First-principles data

TiSnSe4, two-dimensional crystal, in-plane strain: +0.75%, biaxial by LDA -> D(E) averaged from about 0.2 eV below to about 0.2 eV above EF 0.215 states/eV per atom, strain energy 1.128 meV/atom, mean in-plane 2D stress (positive = tensile) 0.604 N/m